DFT (LDA) run on strontium calcium fluoride (SrCa₂F₆) [I4/mmm], +2% biaxial strain in the (001) plane finished: cell volume per atom = 13.7 Å^3/atom